ZrGe in Cmcm, no spin | DFT-r2SCAN | E_f: -0.86 eV per atom
Sc2In4O9 in P-3c1 | r²SCAN+rVV10 | E_f: -2.54 eV per atom
cubic (SF₆)₇(TeF₆) in Im3̄m, no. 229 | rev-vdW-DF2 | E_f: -1.81 eV per atom
tetragonal Ti₄AlSi₇ in I4̄m2, no. 119 | DFT-r2SCAN | E_f: -0.56 eV per atom
orthorhombic LuSi in Cmcm, no. 63 | DFT-r2SCAN | E_f: -0.84 eV per atom
YSeF in Cmcm | DFT-r2SCAN | E_f: -3.20 eV per atom
orthorhombic Sc₂Mo₄Al₃C₃ in Cmcm, no. 63 | DFT-r2SCAN | E_f: -0.46 eV per atom
chalcopyrite AgGaTe₂ | DFT-HSE06 | E_f: -0.40 eV per atom [measured: formation enthalpy = -140.2 kJ/mol]
orthorhombic CsErFeSe₃ in Cmcm, no. 63 | DFT-r2SCAN | E_f: -1.48 eV per atom
tetragonal CdIn₂GeN₄ in I4̄2m, no. 121 | r²SCANh | E_f: -0.09 eV per atom
rhombohedral Ag₂MoBr₆ in R3̄, no. 148 | r²SCAN+rVV10 | E_f: -0.56 eV per atom
hexagonal Li₂O₂ | r²SCAN+rVV10 | E_f: -1.57 eV per atom [measured: formation enthalpy = -632.62 kJ/mol (hexagonal, 298 K)]
monoclinic ZrTeS in P2₁/m, no. 11 | r²SCAN+rVV10 | E_f: -1.41 eV per atom
orthorhombic AgSb in Pmma, no. 51 | r²SCAN+rVV10 | E_f: 0.10 eV per atom
monoclinic Er₂PdGa₃ in Cm, no. 8 | DFT-r2SCAN | E_f: -0.84 eV per atom
triclinic Pt₃VC₃₂S₁₆F₄₈ in P1̄, no. 2 | r²SCAN+D4 | E_f: -1.10 eV per atom